Computed values

vacancy-ordered double perovskite cesium hexabromoplatinate by DD-r2SCANH with spin-orbit coupling -> lowest direct band-to-band transition energy minus band gap in DD-r2SCANH 0.11 eV
lithium bicarbonate (LiHCO3) [Cc, no. 9] by DD-r2SCANH -> lowest direct band-to-band transition energy minus band gap in DD-r2SCANH 0.14 eV
Lu10O23Se4 [P1, no. 1] by DD-r2SCANH with spin-orbit coupling -> lowest direct band-to-band transition energy minus band gap in DD-r2SCANH 0.01 eV
BaSiB2O6 [P1, no. 1] by DD-r2SCANH with spin-orbit coupling -> lowest direct band-to-band transition energy minus band gap in DD-r2SCANH 0.09 eV
Te2SO7 [Pmn21] by DD-r2SCANH with spin-orbit coupling -> lowest direct band-to-band transition energy minus band gap in DD-r2SCANH 0.09 eV
LiSiBO4 [I-4] by DD-r2SCANH -> lowest direct band-to-band transition energy minus band gap in DD-r2SCANH 0.52 eV
InNaK2F6 [Fm-3m, no. 225] by DD-r2SCANH with spin-orbit coupling -> lowest direct band-to-band transition energy minus band gap in DD-r2SCANH 0.00 eV
BeNaAsO4 [Pc, no. 7] by DD-r2SCANH with spin-orbit coupling -> lowest direct band-to-band transition energy minus band gap in DD-r2SCANH 0.15 eV